DFT results

Formula & System & Theory & Remark & Quadrupole coupling C_Q of ⁶⁷Zn [MHz] \\
\hline
amorphous InGaZnO_x (In/Ga/Zn molar ratio 2/3/1) & Zn atom (bonded to 4 O at 1.95 to 1.99 Å), defect-free, quenched sample 5 & HSE06 on r2SCAN geometries & such values missed their lab check; a learned potential made the glass & 20.6 \\